Simulation summary

Calculations on the breakup of adsorbed Al(CH3CH(CH2)CH3)Cl into surface-bound AlCl and CH3CH(CH2)CH3 fragments on the Al/Sc-terminated (111) face of Al3Sc with rev-vdW-DF2 yield a r(Al···C) of the scissile bond in the transition structure of 2.62 angstrom, an imaginary frequency of the transition state (magnitude, rigid slab) of 91 cm-1, a q_Bader(ads) at the TS of -1.01 e and a ZPVE correction to the forward barrier height of -0.03 eV.